{"compound": "Mn2Cu3", "space_group": "C2/m", "method": "DFT-PBE", "density of states N(E) averaged over approximately EF ± 0.2 eV [states/eV per atom]": 0.681, "spin polarization around the Fermi energy [%]": -36.05, "maximum local spin moment [μ_B]": 3.245}
{"compound": "TiSTe", "space_group": "P3m1", "system": "sheet, 2 layers", "method": "DFT (LDA)", "density of states N(E) averaged over approximately EF ± 0.2 eV [states/eV per atom]": 0.452}
{"compound": "ThSb", "system": "film, in (001) orientation,, about 13 Å thick, with Sn for the outermost Sb", "method": "DFT-PBEsol", "density of states N(E) averaged over approximately EF ± 0.2 eV [states/eV per atom]": 0.740}
{"compound": "(11-20) WC-type TaN surface", "system": "7.3 Å film", "method": "DFT-PBE", "density of states N(E) averaged over approximately EF ± 0.2 eV [states/eV per atom]": 0.535}